DFT results

When the (001) facet of CoZrGe (#62) (3.6 Å thick film) is calculated with PBEsol, the D(E) averaged from about 0.2 eV below to about 0.2 eV above EF is 0.953 states/eV per atom.
When a (10-10) film of Mg2Ir3Sb (about 8 Å thick (on the ordered crystal's own axes)) is calculated with optB88-vdW, the D(E) averaged from about 0.2 eV below to about 0.2 eV above EF is 0.661 states/eV per atom.
We ran HSE06 on the (100) surface of YRhAu2 (I4/mmm) (8.0 Å film) and found that its D(E) averaged from about 0.2 eV below to about 0.2 eV above EF is 0.301 states/eV per atom.
We ran r²SCAN on the (10-10) facet of CrAgTe2 (#166) (5.7 Å thick film) and found that its D(E) averaged from about 0.2 eV below to about 0.2 eV above EF is 0.380 states/eV per atom, its spin polarisation near the Fermi level is 40.69 % and its maximum site-projected spin moment is 3.864 μB.
We ran r²SCAN on the (100) facet of SnPd7Ge2 (#139) (6.0 Å thick film) and found that its D(E) averaged from about 0.2 eV below to about 0.2 eV above EF is 0.342 states/eV per atom.
When the (10-10) facet of Ru3Sc3Ge2Si (#189) (6.0 Å thick film) is calculated with WC, the D(E) averaged from about 0.2 eV below to about 0.2 eV above EF is 0.788 states/eV per atom.
When the (110) facet of Ga2AuLa3 (#123) (10.6 Å thick film) is calculated with WC, the D(E) averaged from about 0.2 eV below to about 0.2 eV above EF is 0.934 states/eV per atom.
We ran r2SCAN+SOC on PtCuSrGe2 (#119) and found that its D(E) averaged from about 0.2 eV below to about 0.2 eV above EF is 0.457 states/eV per atom.
When the (010) facet of Sc3AsTe2 (#15) (18.0 Å thick film) is calculated with r2SCAN+SOC, the D(E) averaged from about 0.2 eV below to about 0.2 eV above EF is 0.657 states/eV per atom.
We ran HSE06 on the (001) surface of CoCu2 (P2/m) (12.3 Å film) and found that its D(E) averaged from about 0.2 eV below to about 0.2 eV above EF is 0.283 states/eV per atom, its spin polarisation near the Fermi level is -26.17 % and its maximum site-projected spin moment is 2.190 μB.
We ran HISS on the (110) facet of MnWTa2 (#225) (6.6 Å thick film) and found that its D(E) averaged from about 0.2 eV below to about 0.2 eV above EF is 0.508 states/eV per atom, its spin polarisation near the Fermi level is -39.21 % and its maximum site-projected spin moment is 4.055 μB.
When the (110) facet of AlCuRh2 (#225) (10.4 Å thick film) is calculated with PBEsol (remark: doubtful), the D(E) averaged from about 0.2 eV below to about 0.2 eV above EF is 0.957 states/eV per atom.
When the (110) facet of AlCuIrRu (#99) (4.0 Å thick film) is calculated with PBEsol, the D(E) averaged from about 0.2 eV below to about 0.2 eV above EF is 1.252 states/eV per atom.
We ran PBEsol on the (110) surface of Y4AgZn (P4/mmm) (5.0 Å film) and found that its D(E) averaged from about 0.2 eV below to about 0.2 eV above EF is 1.313 states/eV per atom.
When the (10-10) facet of In3NiRh2 (#164) (3.9 Å thick film) is calculated with PBEsol (remark: doubtful), the D(E) averaged from about 0.2 eV below to about 0.2 eV above EF is 0.441 states/eV per atom.
When the (010) facet of La6PS5 (#12) (6.2 Å thick film) is calculated with r2SCAN+SOC (remark: doubtful), the D(E) averaged from about 0.2 eV below to about 0.2 eV above EF is 0.401 states/eV per atom.